DFT results

Task: estimate the DFT (PBEsol) result for aluminum-site gallium (Ga_Al) in Heusler VMn2Al (Fm-3m) (1/8 substitution) (remark: doubtful).
Answer: density of states within about 0.4 eV of the Fermi level 0.694 states/eV per atom, spin polarisation near the Fermi level -75.27 %, net spin moment of the cell 15.82 μB and largest spin moment on one atom 1.340 μB

Q: What does DFT (PBEsol) give for N2 O1 Si1 Ti1 (Cc)?
A: The shear modulus (Hill average) is 44.34 GPa, the Young's modulus (Hill average) is 117.0 GPa, the Poisson's ratio (Hill average) is 0.320, the longitudinal speed of sound in a polycrystal is 7.692 km/s and the transverse speed of sound in a polycrystal is 3.960 km/s.

Task: estimate the DFT (PBEsol) result for the (001) surface of BiPO4 (Cmcm) (10.8 Å film).
Answer: electron affinity 3.42 eV

Q: What does DFT (PBEsol) give for indium-site zinc (Zn_In) (site 2 of 3) in indium aluminum nitride (InAlN2) (P3m1) (dopant: Zn, 11.1%)?
A: The lattice constant a is 3.288 Å, the lattice constant c is 16.20 Å, the mean distance from the doped site to its 4 nearest neighbours is 2.006 Å and the change in volume per atom is -2.122 %.